First-principles data

Formula, Case, Theory, "q_Bader(Si, reacting atom) at the TS [e]", "q_Bader(F, reacting atom) at the TS [e]", "q_Bader(Al, reacting atom) at the TS [e]", "q_Bader(C, reacting atom) at the TS [e]"
α-cristobalite SiO2(101) with 4.9 × 10¹⁴ F atoms per cm², "ligand transfer F* + AlF(CH3)2 → CH3* + AlF2(CH3), which hands CH3 to a top Si atom (originally bonded to 3 O and 1 F), surface unit cell of 1.63 nm²", r2SCAN+rVV10, 3.31, -0.92, 2.50, -0.85